First-principles data

crystal; symmetry; system; theory; remark; surface energy [J/m²]
RbO; Immm; (100) surface, 10.4 Å film; WC; doubtful: it includes the strain energy of another functional's geometry; 0.41